DFT results

We ran r2SCAN on Hf2TaB6 (P6/mmm) and found that its ρλ along the worst axis is 10.2 ×10⁻¹⁶ Ω m².

We ran r2SCAN on CaIn2GaSn (Cmcm) and found that its ρλ along the worst axis is 18.5 ×10⁻¹⁶ Ω m².